DFT results

Formula & Space group & System & Method & Result \\
\hline
AuGe$_{4}$ & Ccce & (010) plane strained biaxially by -1.2% & PET-MAD-S 1.6 (machine-learned potential) & volume 18.9 Å3/atom \\
TaSn$_{2}$ScO$_{6}$ & Fm$\bar{3}$m & - & r2SCAN & volume 13.4 Å3/atom \\
NiFe6Ge6 & Immm & - & SOGGA & magnetic moment per atom 0.76 Bohr magnetons per atom \\
GaAl$_{2}$Ir$_{3}$Sr$_{3}$Ba$_{3}$ & Cm & uniaxially strained by +1.6% along [010] & r2SCAN & density of states N(E) averaged over approximately E$_{F}$ ± 0.4 eV 0.771 states/eV per atom; energy difference ΔE with respect to the unstrained lattice 1.298 meV atom⁻¹; stress along the uniaxial loading direction (positive for tension) 0.660 GPa \\